PBEsol predicts that a neutral N vacancy (next to 3 Hf and 1 Zr) in a sheet of HfZrN2Cl2 (24-atom cell, from the pure elements) has a defect formation energy of 3.46 eV.
PBEsol predicts that a neutral Se vacancy defect (site 4 of 4) in Se4VZr (space group Pc) (24 atoms per supercell, pure elements as reference) has a defect formation energy of 1.23 eV.
PBE predicts that a neutral Ni vacancy defect (site 2 of 2) in GaNi6Sn (space group P-6m2) (24 atoms per supercell, pure elements as reference) has a defect formation energy of 0.91 eV.
PBE gives a neutral Al vacancy defect in AlGaO6Sc2 (space group R3) (40 atoms per supercell, pure elements as reference) a defect formation energy of 11.34 eV.
LDA gives the neutral O self-interstitial in tungstic oxide (space group P-421m) (supercell size: 32 atoms, chemical potential limit: O-rich) a defect formation energy of 3.32 eV.
PBEsol predicts that a neutral Mo vacancy in MoS3 (space group Imma) (32-atom cell, Mo-rich) has a defect formation energy of 2.88 eV.
PBE predicts that a neutral Hf vacancy defect in HfIr3 (space group Pm-3m) (supercell size: 32 atoms, chemical potential limit: Hf-rich) has a defect formation energy of 6.20 eV.
PBE predicts that a neutral S interstitial in WMo3S8 (space group Imm2) (24-atom cell, from the pure elements) (remark: doubtful: it includes the strain energy of another functional's geometry) has a defect formation energy of 3.68 eV.